PET-OMat-S+D3(BJ) (machine-learned potential) run on Al₁₆P₁₀SiAs₅ in #1, close pair finished: E_int of the pair (< 0 for attraction) = 0.261 eV
HSE06 hybrid DFT run on In₃Sc₄N₇ in #146, C dopant on a N site (CN) (site 2 of 3), 1 in 14 finished: calculated largest eigenvalue gap in the neighborhood of the Fermi level = 2.284 eV, calculated E_gap (HOMO-LUMO) = 0.000 eV
rev-vdW-DF2 run on D022 niobium trialuminide, (100) surface plane, 7.6 Å film finished: DOS near EF (about ±0.2 eV) = 0.622 states/eV per atom
HSE03 run on Hf3Ge2 in P4/mbm, Li substituting for Hf (4-fold site), 1 in 18 finished: DOS near EF (about ±0.4 eV) = 0.463 states/eV per atom
GGA-PBEsol run on AgAu₂Mn in #119 finished: DOS near EF (about ±0.4 eV) = 0.405 states/eV per atom, spin polarization near EF = -30.55 %, highest spin moment of any atom = 4.067 Bohr magnetons
r²SCAN+D3(BJ) run on PdSrSb in #109, La dopant on a Sr site (LaSr), 1 in 10 finished: DOS near EF (about ±0.4 eV) = 0.405 states/eV per atom
GGA-PBEsol run on Ni₆Pd in #166, (112̄0) surface plane, 5.0 Å film finished: specific surface energy = 2.43 J/m2
r2SCAN meta-GGA run on CaSn2Bi2 in R-3m finished: E_form = -0.31 eV atom⁻¹
DFT-LDA run on CoRuTi₂Si₂ in #31, (100) surface plane, 7.6 Å film finished: electron work function = 4.65 eV
r²SCAN+D3(BJ)+SOC run on Ga₄Ir₂Sc in #166, (0001) surface plane, 13.8 Å film finished: electron work function = 4.24 eV
HSE06 hybrid DFT run on Pb₄SSeTe₂ in #166, neutral Te-on-Pb antisite defect (TePb) (next to 3 Se and 3 Te), 32-atom cell, from the pure elements (remark: doubtful: it includes the strain energy of another functional's geometry) finished: formation energy E_f = 2.15 eV
MACE-MPA-0 (machine-learned potential) run on CuLaS₂ in #156, (112̄0) surface plane, 12.1 Å film finished: specific surface energy = 0.48 J/m2
MACE-MPA-0 (machine-learned potential) run on In₂CdAlAg₄La₂ in #99 finished: cell volume per atom = 24.4 Å³ per atom
MACE-MPA-0 (machine-learned potential) run on InScO₃ in #146, neutral O-site vacancy (VO) (site 2 of 2), 40-atom cell, from the pure elements finished: formation energy E_f = 4.12 eV
DFT-LDA run on Co₂CaAs₂ in #129, (100) surface plane, 6.1 Å film finished: electron work function = 3.93 eV
r2SCAN meta-GGA run on ordered Hf₀.₅Zr₀.₅Cu₃ in #25 finished: DOS near EF (about ±0.4 eV) = 0.465 states/eV per atom